First-principles data

[GGA-PBEsol] monoclinic MnVAs₂Br₂ (No. 6), sheared by +4.5% between the [010] and [001] axes: mean distance to the nearest neighbour = 2.433 Å, shortest distance from As to its first shell of neighbours = 2.374 Å, longest distance from As to its first shell of neighbours = 2.438 Å
[GGA-PBE] Ga3As2Sb (Imm2), on the lattice of In3As2Sb: mean distance to the nearest neighbour = 2.697 Å, mean distance from the Ga site to its 4 nearest neighbours = 2.746 Å
[GGA-PBEsol] monoclinic BaCaSb₄ (No. 6), ε_biax = -3% in the (100) plane, all other strains zero: mean distance to the nearest neighbour = 3.049 Å, shortest distance from Sb to its first shell of neighbours = 2.903 Å, longest distance from Sb to its first shell of neighbours = 3.527 Å
[GGA-PBE] TaAlCSi (R3m), on the lattice of ZrAlCSi: mean distance to the nearest neighbour = 2.317 Å, mean distance from the Ta site to its 3 nearest neighbours = 2.278 Å
[GGA-PBE] ScSb₃Te₆, nanosheet: mean distance to the nearest neighbour = 2.958 Å, height between the outermost atoms = 7.341 Å, lattice constant a = 4.260 Å, lattice constant b = 7.453 Å, mean distance from the Sc site to its 6 nearest neighbours = 2.976 Å
[GGA-PBE] orthorhombic WMoO₆ (No. 35), +1.5% [010] uniaxial strain, lateral dimensions fixed: mean distance to the nearest neighbour = 1.785 Å, shortest distance from Mo to its first shell of neighbours = 1.740 Å, longest distance from Mo to its first shell of neighbours = 1.792 Å
[GGA-PBEsol] cubic CaLaNi₂C₆ (No. 225), lattice fixed to that of CaLaNi₂O₆: mean distance to the nearest neighbour = 2.026 Å, mean distance from the C site to its 2 nearest neighbours = 1.871 Å
[GGA-PBEsol] quartz-type AlAsO₄, lattice fixed to that of AlPO₄: mean distance to the nearest neighbour = 1.704 Å, mean distance from the As site to its 4 nearest neighbours = 1.695 Å
[LDA] TaVO5 (Pm), on the lattice of TaNbO5 (remark: doubtful): mean distance to the nearest neighbour = 1.858 Å
[GGA-PBE] triclinic Mo₆PbSe₄S₄ (No. 2), ε_biax = +1% in the (001) plane, all other strains zero: mean distance to the nearest neighbour = 2.495 Å, shortest distance from Pb to its first shell of neighbours = 2.926 Å, longest distance from Pb to its first shell of neighbours = 3.335 Å
[r2SCAN+D3(BJ)] tetragonal AgAlO₂ (No. 123), lattice fixed to that of AgGaO₂: mean distance to the nearest neighbour = 2.054 Å, mean distance from the Al site to its 4 nearest neighbours = 1.875 Å
[GGA-PBEsol] MgTiO₃, nanosheet: mean distance to the nearest neighbour = 1.904 Å, height between the outermost atoms = 3.007 Å, lattice constant a = 5.141 Å, mean distance from the Mg site to its 3 nearest neighbours = 1.914 Å
[GGA-PBEsol] Ga2TeSe, sheet, +2% biaxial strain in its plane: mean distance to the nearest neighbour = 2.517 Å, height between the outermost atoms = 4.818 Å, shortest distance from Se to its first shell of neighbours = 2.538 Å, longest distance from Se to its first shell of neighbours = 2.538 Å
[GGA-PBEsol] trigonal Sc₂InN₃ (No. 164), lattice fixed to that of Sc₂GaN₃: mean distance to the nearest neighbour = 2.176 Å, mean distance from the In site to its 6 nearest neighbours = 2.236 Å
[GGA-PBEsol] rhombohedral W₄CoAg (No. 166), lattice fixed to that of W₄CoCu: mean distance to the nearest neighbour = 2.407 Å, mean distance from the Ag site to its 8 nearest neighbours = 2.546 Å
[GGA-PBE] epsilon-FeSi (No. 198), ε_biax = +1% in the (111) plane, all other strains zero: mean distance to the nearest neighbour = 2.283 Å, shortest distance from Si to its first shell of neighbours = 2.272 Å, longest distance from Si to its first shell of neighbours = 2.787 Å
[LDA] tetragonal Pb₂TiMnO₆ (No. 123), -2.4% [110] uniaxial strain, lateral dimensions fixed: mean distance to the nearest neighbour = 2.036 Å, shortest distance from O to its first shell of neighbours = 1.850 Å, longest distance from O to its first shell of neighbours = 1.962 Å
[GGA-PBE] hexagonal WSiC₂ (No. 186), -4.5% [0001] uniaxial strain, lateral dimensions fixed: mean distance to the nearest neighbour = 1.909 Å, shortest distance from Si to its first shell of neighbours = 1.864 Å, longest distance from Si to its first shell of neighbours = 1.889 Å
[GGA-PBEsol] Al4O5 (Cmcm), on the lattice of Fe4O5: mean distance to the nearest neighbour = 1.854 Å, mean distance from the Al site to its 6 nearest neighbours = 2.055 Å
[GGA-PBEsol] trigonal Mn₂PtO₃ (No. 164), lattice fixed to that of Mn₂NiO₃: mean distance to the nearest neighbour = 2.032 Å, mean distance from the Pt site to its 6 nearest neighbours = 2.503 Å
[r²SCAN] TiHfGe2Si2 (C2), on the lattice of TiTaGe2Si2: mean distance to the nearest neighbour = 2.579 Å, mean distance from the Hf site to its 10 nearest neighbours = 2.742 Å
[r²SCAN] tetragonal Y₂Pd₂Pb (No. 127), +1% [001] uniaxial strain, lateral dimensions fixed: mean distance to the nearest neighbour = 2.877 Å, shortest distance from Pd to its first shell of neighbours = 2.748 Å, longest distance from Pd to its first shell of neighbours = 3.078 Å
[GGA-PBE] ZrSnS4, sheet, +2% uniaxial strain in its plane, at right angles to a shortest lattice vector, other dimensions held: mean distance to the nearest neighbour = 2.571 Å, height between the outermost atoms = 2.896 Å, shortest distance from S to its first shell of neighbours = 2.568 Å, longest distance from S to its first shell of neighbours = 2.672 Å
[PBE+D3(BJ)] orthorhombic W₃MoS₈ (No. 44), sheared by +1.5% between the [100] and [010] axes: mean distance to the nearest neighbour = 2.404 Å, shortest distance from Mo to its first shell of neighbours = 2.400 Å, longest distance from Mo to its first shell of neighbours = 2.406 Å